{"formula": "SnSSe", "sg": "P21/m", "xc": "DFT (LDA)", "computed Eg^dir [eV]": 0.870}